Computed values

crystal	symmetry	functional	remark	ΔHf [eV per atom]
Ge2BiSbTe5	R3m, No. 160	r²SCAN+rVV10	doubtful: it includes the strain energy of another functional's geometry	-0.11
Sn4SSe3	Cc, No. 9	optB88-vdW	doubtful: it includes the strain energy of another functional's geometry	-0.56